Computed values

Interstitial F in TaC (Fm-3m) (most stable site, F takes a site of C and pushes that atom out, F next to 6 Ta and 4 C, host C displaced off the lattice sites) was studied in r²SCAN, where its shortest F-Ta distance equals 2.21 Å, its shortest F-C distance equals 2.44 Å and its distance of F from the nearest ideal C site (a vacated one) equals 0.49 Å.

Within transition-state theory on r²SCAN+rVV10, the reaction HfCp(NMe2)3 → C11H22HfN3* + H* (by C-H scission; HfCp(NMe2)3 = (cyclopentadienyl)tris(dimethylamido)hafnium) at a full inhibitor layer of hexanethiol (bound by HexSH → C6H13S* + ½ H2; 6.1 per nm²) on pristine W(110) (1.48 nm² cell, gas at 10 Pa) (remark: not checked against measurements; from a constrained structure, not a true saddle; other bonds change too; the final products' energy is unknown; the inhibitors move aside, over an unknown barrier; with estimated vibrations) is found to have a log10 of the net rate per site in s⁻¹, ignoring competing reactions (150 °C) of -135.9, a log10 of the net rate per site in s⁻¹, ignoring competing reactions (250 °C) of -111.3 and a log10 of the net rate per site in s⁻¹, ignoring competing reactions (350 °C) of -94.5.